DFT results

## Al_Ga defect near the interface between amorphous Al$_{2}$O$_{3}$ and the amorphous InGaZnO$_{4}$ beneath it, layer: amorphous InGaZnO$_{4}$, distance from interface 1: 1.1 Å, bonded atoms: 4 O
HSE06 results
remark: one site in one model
net spin moment (charge state 0): 0.00 μB
length of the Al atom's shortest bond, to O (charge state 0): 1.771 Å
intrinsic atomic orbital (IAO) charge of the Al atom (charge state 0): 1.30 e

## interstitially incorporated C close to where the Al$_{2}$O$_{3}$ film meets the 4H-SiC(0001) substrate, 4.0 Å from interface 2 on the amorphous Al$_{2}$O$_{3}$ side, C face (000$\bar{1}$) of 4H-SiC, q = +2: 1 Al + 2 O bonds, q = -4: 5 Al bonds
HSE06 results
remark: one site in one model
net spin moment (charge state +2): 0.00 μB
length of the C atom's shortest bond, to O (charge state +2): 1.273 Å
intrinsic atomic orbital (IAO) charge of the C atom (charge state +2): 0.26 e

## O vacancy with added N near the interface of orthorhombic Hf$_{0.5}$Zr$_{0.5}$O$_{2}$(100) on amorphous Al$_{2}$O$_{3}$, 0.0 angstroms inside the Al$_{2}$O$_{3}$ (amorphous) from interface 1
HSE06 results
remark: one site in one model
net spin moment (charge state +2): 1 μB
length of the N atom's shortest bond, to O (charge state +2): 1.344 Å
intrinsic atomic orbital (IAO) charge of the N atom (charge state +2): -0.36 e
largest Hirshfeld spin of one atom, on N (charge state +2): 0.53 μB

## one He atom on free-standing graphene with a trivacancy, in its physisorption well
rev-vdW-DF2 on r2SCAN+rVV10 geometries results
net spin moment: 1 μB

## interstitial H near the interface of amorphous Al2O3 on SnO(001), 0.0 Å into the SnO from interface 1, bonded to 1 O at charge +1, bonded to 1 Sn at charge -1
HSE06+D3(BJ) results
remark: one site in one model
net spin moment (charge state -1): 0.00 μB
length of the H atom's shortest bond, to Sn (charge state -1): 1.823 Å
intrinsic atomic orbital (IAO) charge of the H atom (charge state -1): -0.20 e

## V_O near the a-Y$_{2}$O$_{3}$/a-SiO$_{2}$ interface, distance to interface 1 = 0.2 Å, in a-SiO$_{2}$, nearest neighbors 2 × Si, 1 × Y
HSE06 results
remark: one site in one model
net spin moment (charge state +1): 1 μB
shortest distance across the vacancy, Si-Si (charge state +1): 2.78 Å
largest Hirshfeld spin of one atom, on Si (charge state +1): 0.30 μB

## oxygen interstitial near the heterointerface of an amorphous HfO$_{2}$ film on amorphous In$_{2}$O$_{3}$, distance to interface 1 = 6.9 Å, in a-In$_{2}$O$_{3}$, CN(O) = 2 at q = +2, CN(In) = 4 at q = -2
HSE06 results
remark: one site in one model; its depth differs with its charge
net spin moment (charge state +2): 0.00 μB
length of the O atom's shortest bond, to O (charge state +2): 1.412 Å
intrinsic atomic orbital (IAO) charge of the O atom (charge state +2): 0.00 e

## one N atom on free-standing monolayer h-BN with a four-atom hole (one N and its three neighbours) whose 6 rim atoms are replaced by O, where it lands
rev-vdW-DF2 on r2SCAN+rVV10 geometries results
net spin moment: 3 μB

## near-interface Ga vacancy in a pseudomorphic Al$_{0.25}$Ga$_{0.75}$N/GaN(0001) heterostructure, d = 1.6 Å from interface 1 into Al$_{0.25}$Ga$_{0.75}$N, the Ga face (0001) of GaN against Al$_{0.25}$Ga$_{0.75}$N, 4-fold N coordination
HSE06 results
remark: one site in one model; a broken-symmetry spin state
net spin moment (charge state +1): 0.00 μB
shortest distance across the vacancy, N-N (charge state +1): 3.55 Å
largest Hirshfeld spin of one atom, on N (charge state +1): 0.76 μB

## N_O defect near the interface between amorphous Al$_{2}$O$_{3}$ and the amorphous In$_{3}$GaZn$_{2}$O$_{8}$ beneath it, layer: amorphous Al$_{2}$O$_{3}$, distance from interface 1: 5.3 Å, bonded atoms: 4 Al
HSE06 results
remark: one site in one model
net spin moment (charge state 0): 1 μB
length of the N atom's shortest bond, to Al (charge state 0): 1.872 Å
intrinsic atomic orbital (IAO) charge of the N atom (charge state 0): -0.77 e
largest Hirshfeld spin of one atom, on N (charge state 0): 0.71 μB

## O vacancy with added S near the amorphous SiO$_{2}$/amorphous InGaZnO$_{4}$ interface, 1.3 angstroms inside the InGaZnO$_{4}$ (amorphous) from interface 1
HSE06 results
remark: one site in one model; the passivant doesn't stay bonded at the defect; its depth differs with its charge
net spin moment (charge state +6): 0.00 μB
length of the S atom's shortest bond, to O (charge state +6): 1.507 Å
intrinsic atomic orbital (IAO) charge of the S atom (charge state +6): 1.77 e

## h-BN monolayer (free-standing) with a four-atom hole from one N and its three neighbours, 6 rim atoms each holding one H, plus one B atom, atom at the site where it lands
r2SCAN+rVV10 results
remark: bonds of the sheet break open
net spin moment: 1 μB

## single Cl atom on free-standing h-BN (monolayer), four-atom vacancy of one N and its three neighbours, 6 rim atoms → O, atom at the site where it lands
RPBE-D3(0) on r2SCAN+rVV10 geometries results
net spin moment: 1 μB

## In-vacancy defect close to the Al$_{2}$O$_{3}$-on-In$_{0.5}$Ga$_{0.5}$As(001) interface (In$_{0.5}$Ga$_{0.5}$As termination: As), 8.4 Å into In$_{0.5}$Ga$_{0.5}$As from interface 2, lower As-terminated (001) In$_{0.5}$Ga$_{0.5}$As against Al$_{2}$O$_{3}$, site bonded to 4 As
HSE06 results
remark: one site in one model
net spin moment (charge state -3): 0.00 μB
shortest distance across the vacancy, As-As (charge state -3): 3.40 Å

## SiO$_{2}$/Si$_{0.75}$Ge$_{0.25}$(001) strained to Si, Si dangling bond (backed by two Si and one Ge, a centre of the Pb family) with added O near the interface, z = 0.9 Å into Si$_{0.75}$Ge$_{0.25}$, with z = 0 at interface 1
HSE06 results
remark: one site in one model; the passivant also bonds to other atoms; its rebonding leaves an atom further out short of a bond
net spin moment (charge state 0): 1 μB
length of the O atom's shortest bond, to Si (charge state 0): 1.640 Å
intrinsic atomic orbital (IAO) charge of the O atom (charge state 0): -0.89 e
largest Hirshfeld spin of one atom, on Si (charge state 0): 0.56 μB

## Zn_Hf defect near the interface between amorphous HfO$_{2}$ and the amorphous In$_{3}$GaZn$_{2}$O$_{8}$ beneath it, layer: amorphous HfO$_{2}$, distance from interface 1: 5.4 Å, bonded atoms: 6 O
HSE06 results
remark: one site in one model
net spin moment (charge state -1): 1 μB
length of the Zn atom's shortest bond, to O (charge state -1): 2.003 Å
intrinsic atomic orbital (IAO) charge of the Zn atom (charge state -1): 1.51 e
largest Hirshfeld spin of one atom, on O (charge state -1): 0.56 μB

## oxygen vacancy with F added, close to the interface between SiO$_{2}$ and Si(001) (model 3), 0.3 Å on the silicon side of interface no. 1
HSE06 results
remark: one site in one model
net spin moment (charge state +1): 0.00 μB
length of the F atom's shortest bond, to Si (charge state +1): 1.792 Å
intrinsic atomic orbital (IAO) charge of the F atom (charge state +1): -0.46 e

## O vacancy plus H close to the interface between monoclinic-phase HfO$_{2}$(001) and amorphous SiO$_{2}$, located in the monoclinic-phase HfO$_{2}$, 1.5 Å off interface #1
HSE06 results
remark: one site in one model; the defect moves or rebonds away from this site
net spin moment (charge state -1): 0.00 μB
length of the H atom's shortest bond, to Hf (charge state -1): 1.906 Å
intrinsic atomic orbital (IAO) charge of the H atom (charge state -1): -0.26 e

## interfacial O-vacancy–NH complex at the amorphous Al$_{2}$O$_{3}$/β-Ga$_{2}$O$_{3}$($\bar{2}$01) interface, 1.1 angstroms inside the Al$_{2}$O$_{3}$ (amorphous) from interface 1
HSE06 results
remark: one site in one model; the passivant doesn't stay bonded at the defect
net spin moment (charge state +4): 0.00 μB

## As-vacancy defect close to the Al$_{2}$O$_{3}$-on-GaAs(001) interface (GaAs termination: Ga), 1.7 Å into the GaAs from interface 1, the upper cation-terminated (001) face of GaAs against Al$_{2}$O$_{3}$, site bonded to 4 Ga
HSE06 results
remark: one site in one model; the defect moves or rebonds away from this site
net spin moment (charge state -3): 0.00 μB
shortest distance across the vacancy, Ga-Ga (charge state -3): 2.44 Å

## O on N's site near the interface of SiO2 on Si3N4, 0.4 Å into the amorphous Si3N4 from interface 2, at a site bonded to 3 Si
HSE06 results
remark: one site in one model
net spin moment (charge state +1): 0.00 μB
length of the O atom's shortest bond, to Si (charge state +1): 1.606 Å
intrinsic atomic orbital (IAO) charge of the O atom (charge state +1): -0.89 e

## Si vacancy decorated with 3 H atoms near the interface of HfO$_{2}$ on Si(001), 3.1 Å deep in Si, interface 1, top HfO$_{2}$/Si(001) interface
HSE06 results
remark: one site in one model
net spin moment (charge state +1): 0.00 μB

## C dangling bond back-bonded to three C atoms near the SiO$_{2}$/diamond(111) interface, 0.9 Å into the diamond from interface 2
HSE06 results
remark: one site in one model
net spin moment (charge state +1): 0.00 μB
length of the C atom's shortest bond, to C (charge state +1): 1.459 Å
intrinsic atomic orbital (IAO) charge of the C atom (charge state +1): 0.27 e

## •N≡Ga2Al dangling bond with an added F, near the interface of Si$_{3}$N$_{4}$ on polar-face Al$_{0.25}$Ga$_{0.75}$N, in the Al$_{0.25}$Ga$_{0.75}$N, 1.1 Å away from interface 2 with Si$_{3}$N$_{4}$, nitrogen face (000$\bar{1}$)
HSE06 results
remark: one site in one model
net spin moment (charge state 0): 0.00 μB
length of the F atom's shortest bond, to N (charge state 0): 1.435 Å
intrinsic atomic orbital (IAO) charge of the F atom (charge state 0): -0.21 e